First-principles data

Hf2Ni4P4Zr (space group #6) by r²SCAN → average Bader charge of Hf 1.70 e, average Bader charge of Zr 1.68 e, average Bader charge of Ni -0.13 e, average Bader charge of P -1.14 e
Mg2NaRbSb2 (space group #99) by r²SCAN+rVV10 shifted to the HSE06 gap → calculated absorption threshold measured from the band-gap energy 0.09 eV, photon energy hν at the 10 per micron onset of direct absorption 2.63 eV, α at 589 nm (direct transitions only) 3.6 per μm, theoretical maximum power conversion efficiency of a 0.5 μm thick solar cell from direct absorption 27.3 %